DFT results

| Compound | Symmetry | Functional | Remark | Result |
|---|---|---|---|---|
| ScTaO4 | P2_1/c | WC | - | computed VBM–CBM gap 2.65 eV |
| BeGeAs2 | I-42d | r²SCAN | - | computed E_g (direct) 1.379 eV |
| HfZr2VN4 | P2/m | r²SCAN | - | magnetization M 0.22 Bohr magnetons per atom |
| Zr3Ga | Pm-3n | PET-OMAD-S (machine-learned potential) | without LO-TO splitting | highest Γ-point phonon frequency 205 1/cm |